Simulation summary

* Mg4Se3O in Pm-3m: GGA-PBEsol (remark: doubtful: the cell and its end members may not have kept one structure) formation energy referenced to the Fm-3m phases of MgO and MgSe 344.6 meV atom⁻¹
* Mg4SeO3 in Pm-3m: r²SCAN (remark: doubtful: the cell and its end members may not have kept one structure) formation energy referenced to the Fm-3m phases of MgO and MgSe 555.7 meV atom⁻¹